Computed values

According to Boltzmann transport at a constant relaxation time (r2SCAN's bands fitted to HSE06's, with spin-orbit coupling), BeICl in C2/c (temperature: 300, bands: hse06, doping: 19) has a Seebeck coefficient with 10¹⁹ electrons per cm³ at 300 K from the bands alone of -249 μV/K, a conductivity mass with 10¹⁹ electrons per cm³ at 300 K of 0.47 mₑ, a complexity factor with 10¹⁹ electrons per cm³ at 300 K of 1.7, a peak power factor with electrons at 300 K for 10 fs of 5.1 μW/(cm K²), a peak power factor with electrons at 300 K for 10 fs along the best axis of 7.6 μW/(cm K²) and a ratio of the best axis's peak power factor with electrons at 300 K to the worst axis's at that doping of 57.5.

At the r²SCAN level, Na₂MgSiO₄ in Pc shows a density of 2.68 g/cm³, an energy above competing phases of -9 meV/atom and a cohesive energy of 5.16 eV/atom.

At the r²SCAN level, LiCa₂BC₂ in P4₂/mnm shows a net magnetic moment of 0.00 μB per atom.

At the GGA-PBEsol level, LaPtSi₃ in I4mm shows a volume of 18.0 Å³ per atom.

At the r²SCAN level, W₂Re₂Al₁₁ in P-1 shows a root-mean-square Fermi velocity of 4.08 10⁵ m/s.

According to GGA-PBEsol, Co₃SiP₅ in Pmn2₁ has a net magnetic moment of 0.00 μB per atom.

According to rev-vdW-DF2, In₂PH₄I₃ in P3m1 has a net magnetic moment of 0.00 μB per atom.

At the r2SCAN, for the best-conducting or the mean polarisation level, Mg₃Ga in I4/mmm shows an energy of the lowest plasmon for the best-conducting or the mean polarisation of 12.36 eV.